Simulation summary

| Crystal | Case | Theory | Remark | Mean Bader charge on the unmodified surface, lifted N bonded to 2 added H [e] | Mean net Bader charge after modification, lifted surface N atoms bonded to 2 added H atoms [e] | Mean bond length before surface treatment for the retained back bonds to gallium of a lifted surface nitrogen atom binding 2 added H [Å] | Mean d(N–Ga) of intact back bonds after modification (lifted surface N bearing 2 added H) [Å] |
|---|---|---|---|---|---|---|---|
| OH/H2O-terminated GaN(0001) (3:1, one ligand on every top Ga) after HF adsorption at 7.6 nm⁻² | simulation cell with a 1.05 nm² cross-section parallel to the surface | r2SCAN+rVV10 | a rebuilt layer, which a real surface needn't reach; the polar slab has an unscreened field; the starting surface has a lower form | -1.66 | -1.19 | 1.945 | 2.009 |